At the HSE06 on r2SCAN geometries level, a Zn atom (bonded to 4 O; 3.03 Å from the defect) at interstitial H (charge -1; as H on metal; nearest metals Zn at 1.6 Å, Ga at 2.4 Å, Zn at 2.8 Å, Zn at 2.9 Å and Zn at 3.0 Å) in amorphous multicomponent oxide with In, Ga and Zn cations in a mole ratio of 1:3:6 (remark: such values missed their lab check; a learned potential made the glass; usually not the lowest form at this charge) shows a quadrupole coupling C_Q of ⁶⁷Zn of 46.0 MHz.
According to r2SCAN+rVV10, the reaction RuO4 → RuO3* + O* on Ru(0001) + (2×2)-O_hcp at θ = 1/4 (1.01 nm² supercell) has a Ru-O distance at the transition state (a bond that the reaction breaks) of 2.18 Å, a lower bound on the transition state's imaginary frequency of 66 cm-1 and a zero-point correction to the transition-state energy (relative to the separated reactants) of -0.04 eV.
According to r2SCAN+rVV10, Hf₀.₅Zr₀.₅O₂ + 12.5 at.% Er (cation basis), orthorhombic Pbca, antipolar, with 3.12% of O sites empty to balance the dopant charge (fully relaxed Hf₁₄Zr₁₄Er₄O₆₂ supercell, one special quasi-random structure) has a volume per cation site of 34.03 Å³.
According to r²SCAN, a Ga atom (neighbours O at 1.87, 1.91, 1.94, 1.96 and 2.05 Å; nearest metal Ga at 2.93 Å; 2.72 Å from the defect) at interstitial H (charge +1; as a hydroxyl; nearest metals Ga at 2.4 Å, Ga at 2.5 Å, Ga at 2.5 Å, Ga at 2.7 Å and Ga at 2.8 Å) in amorphous Ga2O3 (remark: not checked against measurements; a learned potential made the glass; without the cell's charged background, about 0.2 eV higher per unit of positive charge; with the core hole its sign may differ) has an initial-state Ga 1s binding-energy shift (relative to its element's mean in the defect-free film) of 0.53 eV and an initial-state Ga 1s binding-energy shift (relative to the same atom without the defect) of 0.35 eV.
According to r2SCAN with semicore states, an O atom (bonded to 2 In and 2 Zn at 1.99 to 2.20 Å) in InGaZnO₄ with an amorphous structure (defect-free, melt-quenched sample 2) (remark: such values missed their lab check; a learned potential made the glass) has a quadrupole coupling C_Q of ¹⁷O of 2.95 MHz.
According to ωB97M-V//ωB97X-D3(BJ), the gas-phase dissociation 2-C4F6⁻ → CF3CCCF2⁻ + F (parent molecule: hexafluoro-2-butyne) (remark: not checked against measurements) has a dissociation energy at 0 K of 3.57 eV.
At the TASK level, near-interfacial nitrogen vacancy in the Si₃N₄/Si(001) system (at a depth of 2.4 Å in amorphous Si₃N₄ from interface 1, 3-fold coordinated by Si) (remark: one site in one model; includes a wider rearrangement of the stack; not converged with the cell's size; the same calculation in HSE06 missed its lab check) shows a transition level above valence band of Si (+1/-1) of 0.48 eV.
At the rev-vdW-DF2 level, the reaction Hacac* → acac* + H* on Co/Si-terminated CoSi(100) (Hacac: acetylacetone (enol), acac: acetylacetonate) (remark: not checked against measurements) shows a reaction energy (each species adsorbed separately) of -0.29 eV.
According to ωB97X-D3(BJ), gaseous AlMe(vinyl) (name: methyl(vinyl)aluminium) has a Hirshfeld charge on the Al atom of 0.39 e, a Hirshfeld charge on the methyl ligand of -0.19 e, a Hirshfeld charge on the vinyl ligand of -0.20 e, a Hirshfeld spin population on the Al atom of 0.79, a Hirshfeld spin population on the methyl ligand of 0.11 and a Hirshfeld spin population on the vinyl ligand of 0.10.
According to r²SCAN, a Co-for-Ti substitution in titanium disilicide (Fddd) has a Bader charge of Co of -0.17 e, a magnetic moment of Co of 0.0 μB, a relaxation volume of -7.6 Å³, a shortest Co-Si distance of 2.47 Å and a shortest Co-Ti distance of 3.21 Å.
At the optB88-vdW//rev-vdW-DF2 level, the reaction Ir(MeCp)(cod)* → Ir(cyclo[CCH2CH2CHCHCH2CH2CH])(MeCp)* + H* on Ir(111) precovered with 5.6 NH per nm² (1.61 nm² cell, cod: 1,5-cyclooctadiene) (remark: the same calculation in rev-vdW-DF2 missed its lab check on clean surfaces' barriers; the layer has a lower arrangement that the search missed; the search may have missed a lower arrangement of the layer; any barrier to entering the layer is left out) shows an energy of the transition state relative to the gas-phase reactant of -0.08 eV.
At the r2SCAN ΔSCF on r2SCAN+rVV10 geometries level, a C atom (in C7H9Ru; bonded to 2 H and 2 C) of the adsorbed product of the step O-H* + Ru(EtCp)(dmpd) → O-Ru(EtCp)* + Hdmpd (dmpd = 2,4-dimethylpentadienyl) on α-cristobalite SiO₂(101) surface with 4.9 single silanol groups per nm² (adsorbed at an areal density of 0.61/nm²) (remark: its lab check passed, but had no case like this; the product may have lower forms) shows a core-level C 1s binding energy (from the vacuum level of the adsorbate-free surface, calibrated to one measured line) of 290.64 eV.
At the rev-vdW-DF2 level, the GaSe/GaSe bilayer at 0° twist with its top layer translated halfway from AbbA BccB to AbbA CaaC registry (site order bottom to top, uppercase = anion, symmetric double-gate doping, T_el = 300 K, fixed ions) (remark: not checked against measurements) shows an electronic free energy relative to AbbA BccB stacking with 3×10¹³ holes per cm² of 14.84 meV per unit cell, an electronic free energy relative to AbbA BccB stacking with 1×10¹³ holes per cm² of 14.61 meV per unit cell, an electronic free energy relative to AbbA BccB stacking with 0.3×10¹³ holes per cm² of 14.46 meV per unit cell, an electronic free energy relative to AbbA BccB stacking with no carriers of 14.39 meV per unit cell, an electronic free energy relative to AbbA BccB stacking with 0.3×10¹³ electrons per cm² of 14.39 meV per unit cell and an electronic free energy relative to AbbA BccB stacking with 1×10¹³ electrons per cm² of 14.36 meV per unit cell.
At the HSE level, Al₀.₇₅Sc₀.₂₅N (wurtzite), Hf content 18.8% of cation sites, compensating cation vacancies 6.25% of cation sites (zero pressure, one Al₂₄Sc₁₂Hf₉N₄₈ SQS, single-domain state) (remark: not checked against measurements) shows a piezoelectric constant e33 of 4.31 C/m², a piezoelectric constant e31 of -0.71 C/m², a piezoelectric constant e15 of -0.01 C/m² and a piezoelectric constant e31,f of a clamped film of -4.43 C/m².
At the transition-state theory on RPBE//r2SCAN+rVV10 level, the reaction SiF4(g) → SiF3* + F* (dissociative adsorption; SiF3 goes to the C atom and F to the Si atom) at an atom of a step's edge and a top atom bonded to it (bare C and bare Si) on otherwise H-covered 4H-SiC(0001) with bilayer steps (2.62 nm² cell) (remark: r2SCAN+rVV10 missed its lab check on barriers) shows a log10 of the rate of crossing the barrier in s⁻¹ (from the gas at 1 Torr, per free site, 1100 °C) of 0.1, a log10 of the rate of crossing the barrier in s⁻¹ (from the gas at 1 Torr, per free site, 1350 °C) of 0.5 and a log10 of the rate of crossing the barrier in s⁻¹ (from the gas at 1 Torr, per free site, 1600 °C) of 0.8.
At the LAK on r2SCAN geometries level, an O atom (bonded to 1 Ga and 3 Zn at 1.84 to 2.14 Å) in amorphous ternary oxide containing gallium and zinc in a mole ratio of 1 to 1 (defect-free, melt-quenched sample 2) (remark: such values missed their lab check; a learned potential made the glass) shows a quadrupole coupling C_Q of ¹⁷O of 2.40 MHz.
According to rev-vdW-DF2, Al(acac)(CH3)2 adsorbed on Rh(111) (acac: acetylacetonate) (remark: a bond is so stretched that an adsorbate may be little more than its pieces; some starts fell apart, so it may be short-lived) has a shortest bond from adsorbate Al to surface Rh of 2.59 Å, a shortest bond from adsorbate C to surface Rh of 2.14 Å, a shortest bond from adsorbate H to surface Rh of 1.82 Å, a shortest bond from adsorbate O to surface Rh of 2.17 Å, a Al-C bond length within the adsorbate of 1.96 Å and a C-H bond length within the adsorbate of 1.18 Å.
According to non-spin-polarized r2SCAN+rVV10//rev-vdW-DF2, the reaction CH2OH* → CHOH* + H* on CoAl(110) (remark: the same calculation in rev-vdW-DF2 missed its lab check; these minima needn't be the lowest) has a forward barrier from the local minimum just before the transition state of 0.197 eV and a reverse barrier from the local minimum just after the transition state of 0.476 eV.
At the r²SCAN level, Zn-doped tetragonal (P42/nmc) ZrO₂ with Zn on 3.12% of cation sites and compensating vacancies on 1.56% of O sites (on a (111) polar-phase template at -2% epitaxial strain, in its own energetically favored orientation, one Zr₃₁ZnO₆₃ quasirandom configuration) (remark: not checked against measurements) shows a shortest edge of the pseudocubic cell of 5.085 Å, a middle edge of the pseudocubic cell of 5.089 Å and a longest edge of the pseudocubic cell of 5.233 Å.
At the rev-vdW-DF2 level, Ta(NtBu)(NEt2)3 adsorbed on TiN(111), with a full layer of O in the places of the next N, and H on one O in three (coverage 0.62 per nm², reacted: TaC16H40N4 (with H from the surface, unbound)) (remark: not checked against measurements; an idealized termination; other products may be lower) shows a reactive adsorption energy from the gas (negative if exothermic) of -1.72 eV.
According to GGA-PBEsol, rutile TiO2 ((101) film strained 50% of the way to the lattice of MoO2, space group P1, the ideal rutile cell's axes) (remark: the same calculation in PBEsol on the r2SCAN+rVV10 structure missed its lab check) has an optical permittivity along a of 6.75, an optical permittivity along b of 6.91 and an optical permittivity along c of 8.61.
At the HSE06-D3(BJ)//r2SCAN+rVV10 level, the ligand transfer F* + AlCl(CH3)2 → Cl* + AlF(CH3)2, which hands Cl to a top In atom (originally bonded to 6 F) on (011̄2) surface of InF₃ (1.17 nm² surface cell) (remark: r2SCAN+rVV10 missed its lab check on barriers; a higher saddle may lie on the way; a lower path may exist; other bonds change too; the barrier may be largely the molecule's release from another site; the saddle may be that of another motion) shows a reverse barrier (from the adsorbed products) of 1.71 eV and an overall barrier (largest rise from any state to a later one, desorption included) of 2.59 eV.
According to rev-vdW-DF2, the reaction CuCl* + B* → Cu* + BCl* on Cu(111) (remark: the saddle is only one stage's, and another may be higher; DFT didn't follow the whole path) has a Cu-Cl distance in the transition state (breaking bond) of 2.12 Å, a Cl-B distance in the transition state (forming bond) of 2.81 Å, a magnitude of the transition state's imaginary frequency (rigid slab) of 79 cm-1 and a net Bader charge on the adsorbate in the transition state of -0.15 e.
At the r2SCAN ΔSCF level, an O atom (bonded to 1 Al at 1.86 Å and 2 Hf at 2.02 to 2.14 Å; bonded to the added Al; 2.1 Å into the amorphous HfO2 from the electrode's outer plane) at Al on Ti's site (0.3 Å outside the electrode's outer plane) in a stack of amorphous HfO2 between TiN(001) electrodes (remark: atoms' shifts narrowly missed their lab check; one small model of the interface; the stack has a lower, rebuilt form) shows a core-level O 1s binding-energy shift (relative to the same atom without the defect) of 0.41 eV.